Simulation summary

r2SCAN+rVV10 run on single-layer GaInSeTe₂ with the α-In₂Se₃ structure, layer sequence Te–Ga–Se–In–Te from the bottom, the polar form is the one with its fourfold metal below, lowest form kept from a search in a 1×1 cell, on the polar form's lattice, space group P3m1 (remark: not checked against measurements; the gap closes away from the polar form, so it's sensitive to the k-mesh; only roughly relaxed, and may have returned to the polar or another known form) finished: energy relative to the polar form = 19.00 meV per 5-atom cell
HSE06 on r2SCAN+rVV10 geometries run on single-layer AlGaSeTe₂ with the α-In₂Se₃ structure, layer sequence Te–Al–Se–Ga–Te from the bottom, the polar form is the one with its fourfold metal below, in the reversed form with its fourfold metal above, on the polar form's lattice (remark: not checked against measurements; the polar form is unstable) finished: energy relative to the polar form = -337.90 meV per 5-atom cell, electrostatic potential step (vacuum above minus below) = 1.490 V